Calculated properties

## the Σ21 (541)[-111] symmetric tilt grain boundary in fcc Ir
r²SCAN results
shortest Ir-Ir distance: 2.39 Å